{"compound": "amorphous In-Ga-Zn oxide (In:Ga:Zn = 3:2:1)", "system": "O atom (neighbours Ga at 1.82 Å (which has 4 O), Zn at 1.95 Å (4 O), Ga at 1.98 Å (5 O)), defect-free, quenched sample 6, 1 eV broadening, energy scale calibrated to ZnO's measured peak", "method": "LAK with a full core hole on r2SCAN geometries", "remark": "such values missed their lab check; a learned potential made the glass", "O K-edge absorption onset at a cross section of 0.25 Mb [eV]": 532.27, "centroid energy of the O K-edge absorption spectrum between 528 and 548 eV [eV]": 538.50, "O K-edge XAS peak position (1st of 3 peaks) [eV]": 535.4, "O K-edge XAS peak position (peak 2 of 3) [eV]": 540.4, "photon energy at the 3rd of 3 O K-edge absorption maxima [eV]": 546.2}